First-principles data

Compound & System & Theory & Remark & Result \\
\hline
TaCl5 adsorbed on the Si-terminated TaSi2(10-12) surface precovered with 11.8 Si atoms/nm² & A = 1.53 nm² & optB88-vdW//rev-vdW-DF2 & the same calculation in rev-vdW-DF2 missed its lab check on clean surfaces; a ligand has nearly left the adsorbed molecule & adsorption energy, with more negative values meaning stronger binding -1.35 eV \\
PH3 adsorbed on a bare InAs(110) slab & non-dissociative adsorption, θ = 0.64 nm⁻² & ωB97M-V//r2SCAN+rVV10 & the same calculation in r2SCAN+rVV10 missed its lab check & E_ad (negative values indicate attraction to the surface) -0.70 eV \\
Rh(acac)(cod) adsorbed on Rh(100) & acac: acetylacetonate, cod: 1,5-cyclooctadiene & r2SCAN+rVV10//rev-vdW-DF2 & the same calculation in rev-vdW-DF2 missed its lab check; some starts fell apart, so it may be short-lived & adsorption energy, with more negative values meaning stronger binding -4.00 eV; formation energy referenced to solid Rh and gas-phase CH4, H2O and H2 11.15 eV \\
Ti(N(CH3)2)2Cl2 adsorbed on Al-terminated γ-TiAl(110) precovered with 6.6 H per nm² & 1.37 nm² cell & RPBE//rev-vdW-DF2 & the same calculation in rev-vdW-DF2 missed its lab check on clean surfaces; the layer rearranges into a lower form than its reference & adsorption energy, with more negative values meaning stronger binding -0.65 eV; ΔΔE_ads vs. clean surface (positive = weaker binding) -0.22 eV \\
Ni(CH2CHCH2)2 adsorbed on Ni-terminated δ-Ni2Si(100) (axes b < a < c) precovered with 13.4 Si per nm² & A = 1.05 nm² & RPBE//rev-vdW-DF2 & the same calculation in rev-vdW-DF2 missed its lab check on clean surfaces; the surface itself rearranges & adsorption energy, with more negative values meaning stronger binding -1.82 eV \\
HBr adsorbed on β-Si3N4(10-10) with 4.5 NH2 and 4.5 NH per nm² & coverage 0.76 per nm², intact & r2SCAN+rVV10 & not checked against measurements; at best metastable, as a reacted form is lower in r2SCAN+rVV10 & E_ad (negative values indicate attraction to the surface) -0.27 eV \\
InMe3 adsorbed on InP(100)-(2×2), ending in P dimers with one H each & non-dissociative adsorption, θ = 0.72 nm⁻² & r2SCAN+rVV10 & not checked against measurements; at best metastable, as a reacted form is lower in r2SCAN+rVV10 & E_ad (negative values indicate attraction to the surface) -1.01 eV \\
CoCp(CO)2 adsorbed on Si(111), with one CH3 on each top Si atom & coverage 0.87 per nm², intact & HSE06-D3//r2SCAN+rVV10 & not checked against measurements & E_ad (negative values indicate attraction to the surface) -0.43 eV \\
MeOH adsorbed on AlN(0001), with three F for every four top Al atoms & non-dissociative adsorption, θ = 1.00 nm⁻² & rev-vdW-DF2//r2SCAN+rVV10 & not checked against measurements; the slab has an unscreened polarization field; a bond of the surface opens & E_ad (negative values indicate attraction to the surface) -2.22 eV \\
H2O on EtCp-precovered Ir(111) (1.9 EtCp/nm²) & A = 1.61 nm² & rev-vdW-DF2 & this method missed its lab check on clean surfaces & adsorption energy, with more negative values meaning stronger binding -0.49 eV \\
CoCp2 adsorbed on 4H-SiC(0001), with one H on each top Si atom & non-dissociative adsorption, θ = 1.02 nm⁻² & rev-vdW-DF2//r2SCAN+rVV10 & not checked against measurements; the gap nearly closes, so it's sensitive to the cell and method & E_ad (negative values indicate attraction to the surface) -0.36 eV \\
Ru(EtCp)(dmpd) adsorbed on Ru(10-15) precovered with 5.9 CO per nm² & 1.69 nm² cell, dmpd: 2,4-dimethylpentadienyl & rev-vdW-DF2 & this method missed its lab check on clean surfaces & adsorption energy, with more negative values meaning stronger binding -3.83 eV; ΔΔE_ads vs. clean surface (positive = weaker binding) 0.30 eV \\
SiH4 adsorbed on Co/Si-terminated CoSi(100) precovered with 1.9 ethylcyclopentadienyl groups per square nanometre & A = 1.56 nm² & rev-vdW-DF2 & this method missed its lab check on clean surfaces; it may split as it lands & adsorption energy, with more negative values meaning stronger binding -1.21 eV \\
atomic Cl adsorbed on Ru/Si-terminated CsCl-type RuSi(110) precovered with 3.1 Cl per nm² & A = 0.97 nm² & rev-vdW-DF2 & this method missed its lab check on clean surfaces & adsorption energy, with more negative values meaning stronger binding -3.20 eV; ΔΔE_ads vs. clean surface (positive = weaker binding) -0.16 eV \\
MoO2Cl2 adsorbed on bare Ge(111), with adatoms and rest atoms (2×2) & coverage 0.60 per nm², intact & RPBE-D3//r2SCAN+rVV10 & the same calculation in r2SCAN+rVV10 missed its lab check; partly dissociated, with a bond stretched by over 18%; a bond of the surface opens & E_ad (negative values indicate attraction to the surface) -0.90 eV \\
Al(CH3)2Cl on Al/Rh-terminated RhAl(110) with 5.9 preadsorbed Cl atoms/nm² & A = 1.01 nm² & RPBE//rev-vdW-DF2 & the same calculation in rev-vdW-DF2 missed its lab check on clean surfaces; the layer rearranges into a higher form than its reference, and a lower one may exist; an adsorbed state may be short-lived & adsorption energy, with more negative values meaning stronger binding 0.69 eV; ΔΔE_ads vs. clean surface (positive = weaker binding) 1.25 eV \\
AlH2(iPr-amd) adsorbed on Al/Cu-terminated η2-CuAl(001) (axes b < c < a) & iPr-amd: N,N'-diisopropylacetamidinate & r2SCAN+rVV10//rev-vdW-DF2 & the same calculation in rev-vdW-DF2 missed its lab check & adsorption energy, with more negative values meaning stronger binding -2.50 eV; formation energy referenced to solid Al and gas-phase CH4, NH3 and H2 4.67 eV \\
PH3 on the pristine TiO2-terminated (001) surface of tetragonal SrTiO3 & non-dissociative adsorption, θ = 0.83 nm⁻² & HSE06-D3//r2SCAN+rVV10 & not checked against measurements; the real surface's reconstruction is left out & E_ad (negative values indicate attraction to the surface) -0.83 eV \\
Si2Cl6/PtSi(011) (b < a < c setting, Si-terminated) with 5.7 Cl/nm² preadsorbed & A = 1.58 nm² & r2SCAN+rVV10//rev-vdW-DF2 & the same calculation in rev-vdW-DF2 missed its lab check on clean surfaces; the surface itself rearranges & adsorption energy, with more negative values meaning stronger binding -0.38 eV; ΔΔE_ads vs. clean surface (positive = weaker binding) 0.19 eV \\
MoCl5 adsorbed on Si-terminated Mo3Si(110) precovered with 7.4 Cl per nm² & A = 1.35 nm² & r2SCAN+rVV10//rev-vdW-DF2 & the same calculation in rev-vdW-DF2 missed its lab check on clean surfaces; the layer rearranges into a higher form than its reference, and a lower one may exist & adsorption energy, with more negative values meaning stronger binding -1.23 eV \\
C2H4 adsorbed on Al-terminated NiAl(100) & - & r2SCAN+rVV10//rev-vdW-DF2 & the same calculation in rev-vdW-DF2 missed its lab check & adsorption energy, with more negative values meaning stronger binding -1.92 eV; formation energy w.r.t. CH4(g) + H2(g) 0.69 eV \\
Ru(C6H6)(chd) adsorbed on Al-terminated RuAl(100) precovered with 22.3 Ru per nm² & 1.61 nm² cell, chd: 1,3-cyclohexadiene & RPBE//rev-vdW-DF2 & the same calculation in rev-vdW-DF2 missed its lab check on clean surfaces; the surface itself rearranges; an adsorbate's ring lies on the surface, and has nearly left its metal; it may split as it lands; the search may have missed a lower arrangement of the layer & adsorption energy, with more negative values meaning stronger binding -3.87 eV \\
Si3H8(ads) on C54-TiSi2(111) (Si-term., 15.4 F/nm² preadsorbed) & A = 1.36 nm² & RPBE//rev-vdW-DF2 & the same calculation in rev-vdW-DF2 missed its lab check on clean surfaces; the surface itself rearranges; the layer rearranges into a lower form than its reference; an adsorbed state may be short-lived; it may split as it lands; the layer has a lower arrangement that the search missed; may include a further rebuilding of the surface & adsorption energy, with more negative values meaning stronger binding 0.15 eV \\
SiI2 adsorbed on Mo/Si-terminated tetragonal MoSi2(110) & - & RPBE//rev-vdW-DF2 & the same calculation in rev-vdW-DF2 missed its lab check; some starts fell apart, so it may be short-lived & adsorption energy, with more negative values meaning stronger binding -2.09 eV; E_form (ref. HI(g), SiH4(g), H2(g)) -2.12 eV \\